DFT results

With HSE, we obtain for an O atom (bonded to 2 Si at 1.61 to 1.63 Å with an angle of 142°; 3.0 Å from the defect's centre; 1.3 Å into the amorphous SiO2 from the interface) at a Si dangling bond (backed by three O) (charge 0; spin moment 1 μB; 1.2 Å into the amorphous SiO2 from the interface) in a stack of model 2 of the SiO$_{2}$/Si(111) interface (remark: one small model of the interface) an intrinsic-atomic-orbital (IAO) charge of O (ground state) of -0.91 e.